{"formula": "wurtzite gallium nitride", "sg": "P6_3mc", "case": "manganese–phosphorus defect pair (MnGa–PN), charge +1, spin 3/2, about Cs symmetry, nucleus: Mn with 3 N at 1.88 to 1.89 Å and 1 P at 2.21 Å, part of the defect and with the most spin", "xc": "PBEsol on HSE06 geometries", "net spin within the atom's Voronoi cell [electrons]": 2.684}
{"formula": "monoclinic HfO2", "sg": "P21/c", "case": "F on O's site next to Lu on Hf's site, charge -1, spin 1/2, on the O site with 3 Hf at a mean 2.08 Å, about C1 symmetry, nucleus: Hf with 7 O at 2.04 to 2.26 Å, 5.65 Å from the atom with the most spin", "xc": "PBEsol on HSE06 geometries", "net spin within the atom's Voronoi cell [electrons]": 0.015}
{"formula": "rutile germanium dioxide", "sg": "P4_2/mnm", "case": "nitrogen–nitrogen defect pair (NO–NO), charge +1, spin 1/2, about C1 symmetry, nucleus: Ge with 5 O at 1.84 to 1.93 Å and 1 N at 1.93 Å, 1.93 Å from the atom with the most spin", "xc": "DD-PBE0 on HSE06 geometries", "remark": "this charge is never the stable one", "net spin within the atom's Voronoi cell [electrons]": -0.005}
{"formula": "hexagonal lanthanum oxide", "sg": "P-3m1", "case": "lanthanum-site scandium (ScLa), charge +1, spin 1/2, about Cs symmetry, nucleus: La with 7 O at 2.30 to 2.74 Å, 2.74 Å from the atom with the most spin", "xc": "DD-PBE0 on HSE06 geometries", "net spin within the atom's Voronoi cell [electrons]": 0.008}
{"formula": "zinc-blende GaP", "sg": "F-43m", "case": "Au on Ga's site, charge +1, spin 3/2, about Td symmetry, nucleus: P with 3 Ga at 2.36 to 2.37 Å and 1 Au at 2.42 Å, 2.42 Å from the atom with the most spin, mean of 4 alike", "xc": "PBEsol on HSE06 geometries", "remark": "the ground state is unsure; a mean over unlike nuclei or directions; not a gapped ground state in this method", "net spin within the atom's Voronoi cell [electrons]": 0.266}
{"formula": "beta-silicon carbide", "case": "silicon-site tungsten (WSi), 3C polytype, charge 0, spin 1, about Td symmetry, nucleus: Si with 4 C at 1.88 to 1.89 Å, 5.35 Å from the atom with the most spin, mean of 12 alike", "xc": "r2SCAN on HSE06 geometries", "net spin within the atom's Voronoi cell [electrons]": 0.001}
{"formula": "diamond cubic silicon", "case": "zinc–nickel defect pair (Zn_Si–Ni_i), charge -1, spin 1/2, about Cs symmetry, nucleus: Ni with 5 Si at 2.30 to 2.34 Å and 1 Zn at 2.38 Å, part of the defect and with the most spin", "xc": "PBEsol on HSE06 geometries", "net spin within the atom's Voronoi cell [electrons]": 0.149}
{"formula": "tetragonal strontium titanate", "case": "titanium-site molybdenum (MoTi), charge 0, spin 1, about C4h symmetry, nucleus: Ti with 6 O at 1.88 to 1.99 Å, 3.9 Å from the atom with the most spin, mean of 2 alike", "xc": "DD-PBE0 on HSE06 geometries", "remark": "some of the distortion may be the host's own", "net spin within the atom's Voronoi cell [electrons]": 0.075}
{"formula": "α-aluminum oxide", "sg": "R-3c", "case": "Bi dopant on an Al site, charge +1, spin 1/2, about C3 symmetry, nucleus: Bi with 6 O at 2.08 to 2.22 Å, part of the defect and with the most spin", "xc": "DD-PBE0 on HSE06 geometries", "net spin within the atom's Voronoi cell [electrons]": 0.252}
{"formula": "cassiterite (tin dioxide)", "case": "niobium–zinc defect pair (NbSn–ZnSn), charge +1, spin 1, about C1 symmetry, nucleus: Sn with 6 O at 2.02 to 2.20 Å, 4.93 Å from the atom with the most spin", "xc": "HSE06", "net spin within the atom's Voronoi cell [electrons]": -0.007, "atomic s spin population ρ_s (PAW sphere) [electrons]": -0.003, "PAW-sphere p spin population of the atom [electrons]": -0.007, "N_d↑ − N_d↓ in the atom's PAW sphere [electrons]": -0.002, "f-projected spin magnetization within the atom's PAW sphere [electrons]": 0.001}
{"formula": "ordered Hf0.5Zr0.5O2", "sg": "Pc", "case": "yttrium–hydrogen defect pair (Y_Zr–H_i), polar orthorhombic phase, Hf and Zr in alternate (001) planes, charge -1, spin 1/2, about C1 symmetry, nucleus: Zr with 7 O at 2.05 to 2.25 Å, 3.53 Å from the atom with the most spin", "xc": "PBEsol on HSE06 geometries", "remark": "this charge is never the stable one", "net spin within the atom's Voronoi cell [electrons]": 0.029}
{"formula": "ZB gallium arsenide", "case": "gallium-site manganese (MnGa), charge -1, spin 5/2, about Td symmetry, nucleus: Ga with 4 As at 2.45 to 2.46 Å, 6.93 Å from the atom with the most spin, mean of 12 alike", "xc": "r2SCAN on HSE06 geometries", "net spin within the atom's Voronoi cell [electrons]": 0.000}